- bare Cu(111) versus methylated amorphous SiO2 (a model of SiOCH), with 2.8 Si-CH3 and 1.4 OH per nm², initial uptake of SiH2I2 after the inhibitor aniline (100 Pa; a full layer wherever it stays), precursor at 10 Pa: transition-state theory on optB88-vdW//r2SCAN+rVV10 (no better than guessing on published processes) (remark: r2SCAN+rVV10 missed its lab check on sticking probabilities; first steps on ideal surfaces, not a film's selectivity; one patch of a glass that a learned potential made; the slab may have a lower form; this approach missed its lab check on selectivity; uptake on SiOCH is rough) log10 of the Cu(111)/SiOCH uptake rate ratio at 250 °C 8.3, log10 of the Cu(111)/SiOCH uptake rate ratio at 400 °C 7.7, log10 of the Cu(111)/SiOCH uptake rate ratio at 550 °C 7.3